{"compound": "CsW3O9", "space_group": "P6/mmm", "system": "at 2.5 GPa", "method": "PBEsol", "lattice parameter a [Å]": 7.388, "unit cell dimension c [Å]": 3.813, "density [g/cm^3]": 7.633, "mean nearest-neighbour distance [Å]": 2.017, "shortest bond length from Cs to its first coordination sphere [Å]": 3.307, "maximum first-shell bond length around cesium [Å]": 4.157}
{"compound": "PdNiSi2", "space_group": "P21/m", "system": "+1% biaxial strain in the (001) plane", "method": "PBEsol", "lattice parameter a [Å]": 5.375, "cell parameter along the b axis [Å]": 3.450, "unit cell dimension c [Å]": 5.755, "density [g/cm^3]": 6.887, "mean nearest-neighbour distance [Å]": 2.330, "shortest bond length from Pd to its first coordination sphere [Å]": 2.430}
{"compound": "w-boron monoarsenide", "system": "under biaxial strain of -1.2% in the (0001) plane", "method": "PBEsol", "lattice parameter a [Å]": 3.321, "unit cell dimension c [Å]": 5.575, "density [g/cm^3]": 5.347, "mean nearest-neighbour distance [Å]": 2.045, "shortest bond length from B to its first coordination sphere [Å]": 2.045, "maximum first-shell bond length around boron [Å]": 2.078, "experimental value": "unstrained BAs (zincblende, F-43m): density = 5.22 g/cm³ (300 K)"}
{"compound": "cubic TmYAg2", "space_group": "Fm-3m, #225", "system": "under biaxial strain of +0.75% in the (111) plane", "method": "PBE", "lattice parameter a [Å]": 7.320, "density [g/cm^3]": 8.022, "mean nearest-neighbour distance [Å]": 3.144, "shortest bond length from Y to its first coordination sphere [Å]": 3.143, "maximum first-shell bond length around yttrium [Å]": 3.178, "strain perpendicular to the (111) plane [%]": -0.468}
{"compound": "PtMoSe4", "space_group": "P-3m1", "method": "rev-vdW-DF2", "lattice parameter a [Å]": 3.573, "unit cell dimension c [Å]": 11.45, "density [g/cm^3]": 7.962, "mean nearest-neighbour distance [Å]": 2.546}
{"compound": "cubic CuZnH3", "space_group": "Pm-3m, #221", "method": "PBE", "lattice parameter a [Å]": 3.518, "density [g/cm^3]": 5.034, "mean nearest-neighbour distance [Å]": 1.905}
{"compound": "rock-salt lanthanum monosulphide", "space_group": "Fm-3m, #225", "method": "PBEsol", "lattice parameter a [Å]": 5.806, "density [g/cm^3]": 5.803, "mean nearest-neighbour distance [Å]": 2.903, "experimental value": "a = 5.84 Å (rock-salt), density = 5.75 g/cm³ (293 K)"}
{"compound": "rhombohedral LaNdBi2", "space_group": "R-3m, #166", "system": "under biaxial strain of -3% in the (0001) plane", "method": "PBE", "lattice parameter a [Å]": 4.523, "unit cell dimension c [Å]": 23.71, "density [g/cm^3]": 8.314, "mean nearest-neighbour distance [Å]": 3.264, "shortest bond length from La to its first coordination sphere [Å]": 3.297, "maximum first-shell bond length around lanthanum [Å]": 3.297}
{"compound": "rhombohedral TiSn3S8", "space_group": "R-3m, #166", "system": "+3% uniaxial deformation along [11-20]", "method": "PBEsol", "lattice parameter a [Å]": 7.318, "unit cell dimension c [Å]": 17.13, "density [g/cm^3]": 4.063, "mean nearest-neighbour distance [Å]": 2.491, "shortest bond length from Ti to its first coordination sphere [Å]": 2.433, "maximum first-shell bond length around titanium [Å]": 2.456}
{"compound": "CuPt-ordered In2SbAs", "space_group": "R3m, #160", "system": "under biaxial strain of +2.4% in the (0001) plane", "method": "PBEsol", "lattice parameter a [Å]": 4.567, "unit cell dimension c [Å]": 21.56, "density [g/cm^3]": 5.453, "mean nearest-neighbour distance [Å]": 2.709, "shortest bond length from Sb to its first coordination sphere [Å]": 2.809, "maximum first-shell bond length around antimony [Å]": 2.828}
{"compound": "monoclinic HfZrN", "space_group": "Pm, #6", "system": "under biaxial strain of -0.75% in the (001) plane", "method": "r²SCAN", "lattice parameter a [Å]": 5.432, "cell parameter along the b axis [Å]": 3.236, "unit cell dimension c [Å]": 10.62, "density [g/cm^3]": 10.09, "mean nearest-neighbour distance [Å]": 2.233, "shortest bond length from Hf to its first coordination sphere [Å]": 2.211}
{"compound": "rhombohedral Ga6AlP3As4", "space_group": "R3m, #160", "system": "under biaxial strain of +1% in the (0001) plane", "method": "PBEsol", "lattice parameter a [Å]": 3.975, "unit cell dimension c [Å]": 67.22, "density [g/cm^3]": 4.537, "mean nearest-neighbour distance [Å]": 2.404, "shortest bond length from Ga to its first coordination sphere [Å]": 2.357, "maximum first-shell bond length around gallium [Å]": 2.451}
{"compound": "trigonal NbMoSSe3", "space_group": "P3m1, #156", "system": "+2% uniaxial deformation along [1-100]", "method": "PBE+D3(BJ)", "lattice parameter a [Å]": 3.357, "unit cell dimension c [Å]": 12.42, "density [g/cm^3]": 6.356, "mean nearest-neighbour distance [Å]": 2.518, "shortest bond length from Se to its first coordination sphere [Å]": 2.542, "maximum first-shell bond length around selenium [Å]": 2.586}
{"compound": "tetragonal Na2Au2TeSe", "space_group": "P4mm, #99", "system": "at 1 GPa", "method": "PBEsol", "lattice parameter a [Å]": 4.300, "unit cell dimension c [Å]": 7.205, "density [g/cm^3]": 8.059, "mean nearest-neighbour distance [Å]": 2.880, "shortest bond length from Te to its first coordination sphere [Å]": 2.847, "maximum first-shell bond length around tellurium [Å]": 3.104}
{"compound": "rhombohedral Mg4ZnO5", "space_group": "R-3m, #166", "method": "PBE", "lattice parameter a [Å]": 3.021, "unit cell dimension c [Å]": 36.93, "density [g/cm^3]": 4.140, "mean nearest-neighbour distance [Å]": 2.128}
{"compound": "monoclinic Ga2AlP3", "space_group": "Cc, #9", "system": "+0.75% uniaxial deformation along [001]", "method": "PBEsol", "lattice parameter a [Å]": 6.677, "cell parameter along the b axis [Å]": 11.53, "unit cell dimension c [Å]": 6.723, "density [g/cm^3]": 3.537, "mean nearest-neighbour distance [Å]": 2.359, "shortest bond length from P to its first coordination sphere [Å]": 2.357}